Calculated properties

When Ga substituting for Si in Zr2SiGe (Pmn21) (25% Ga) is calculated with DFT-PBEsol, the density of states within about 0.4 eV of the Fermi energy is 0.341 states/eV per atom.
We ran DFT (LDA) on a neutral Ti-on-Zr antisite in ZrTi2H3 (Ama2) (24-atom cell) and found that its density of states within about 0.4 eV of the Fermi energy is 0.678 states/eV per atom.
We ran r2SCAN+D3(BJ) on Ti2SSe3 (P3m1) and found that its density of states within about 0.4 eV of the Fermi energy is 0.212 states/eV per atom.
We ran PW91 on MoSiC2 (P3m1) and found that its density of states within about 0.4 eV of the Fermi energy is 0.404 states/eV per atom.
When Fe3Pt2Ni3 (P-4m2) is calculated with DFT-PBEsol, the density of states within about 0.4 eV of the Fermi energy is 0.984 states/eV per atom, the near-E_F spin polarization is -49.32 % and the largest atomic spin magnetic moment is 2.847 Bohr magnetons.
We ran DFT (LDA) on Mo substituting for W in δ-WN (P-6m2) (25% Mo) and found that its density of states within about 0.4 eV of the Fermi energy is 0.502 states/eV per atom.
When a neutral vacancy on the nickel sublattice (site 2 of 3) in PtNiSi2 (Pm) (24-site supercell) is calculated with DFT-r2SCAN, the density of states within about 0.4 eV of the Fermi energy is 0.290 states/eV per atom.
We ran DFT-PBEsol on KMo2AgC2 (P-6m2) and found that its density of states within about 0.4 eV of the Fermi energy is 0.688 states/eV per atom.
When Si7C3 (Cm) is calculated with DFT-PBE, the density of states within about 0.4 eV of the Fermi energy is 0.209 states/eV per atom.
When substitutional tantalum on the zirconium site in ZrTe2 (P-3m1) (biaxial ε_∥ = +1.5% on (0001), 25% Ta) is calculated with DFT-r2SCAN, the density of states within about 0.4 eV of the Fermi energy is 0.382 states/eV per atom.
When NbWCN (Pmm2) is calculated with r2SCAN+SOC, the density of states within about 0.4 eV of the Fermi energy is 0.108 states/eV per atom.
When PtPd3Si2Ge2 (Cmc21) is calculated with DFT-r2SCAN, the density of states within about 0.4 eV of the Fermi energy is 0.260 states/eV per atom and the enthalpy of mixing ΔH_mix from the Cmc21 end members PtPd3Si4 and PtPd3Ge4 is 10.26 meV/atom.